Calculations on Cs3LiBr4 [Pm-3m] with DFT (LDA) yield a calculated band gap of 3.34 eV.
With DFT-HSE06, we obtain for AgCuZnSiTe4 [I-4] a calculated band gap of 1.45 eV.
With GW (G0W0@r2SCAN), we obtain for MoVTe4 [P-6m2] (uniaxial [1-100] strain of -3%) (remark: doubtful: the gap is so narrow that the bands may be crossed or inverted) a calculated band gap of 0.14 eV.
Calculations on Sc2S2Te [Immm] with LMBJ yield a calculated band gap of 1.36 eV.
With DFT (LDA), we obtain for RbCdP [P-6m2] (cell parameters taken from CsCdP) a calculated band gap of 0.00 eV.
Calculations on Ca2PBr [R-3m] (on the lattice of Ca2PI) with GLLB-SC yield a calculated band gap of 3.47 eV.
Calculations on Cd2Mg2STe3 [P3m1] with vdW-DF3-opt1 yield a calculated band gap of 1.09 eV.
Calculations on Ga7P2As3Sb2 [R3m] with DFT-HSE06 yield a calculated band gap of 0.32 eV.
Calculations on MgHfPtZn [F-43m] (biaxially strained by +0.75% in the (001) plane) with HSE12s yield a calculated band gap of 0.00 eV.
With DFT-HSE06, we obtain for Ca2RhPt3 [R-3m] a calculated band gap of 0.00 eV.
Calculations on Ru5Ge [P2/m] (uniaxial [010] strain of -1%) with DFT (LDA) yield a calculated band gap of 0.00 eV.
With DFT-HSE06, we obtain for W2AlGaS8 [Cm] (sheared by +2.25% between the [010] and [100] axes) a calculated band gap of 0.48 eV.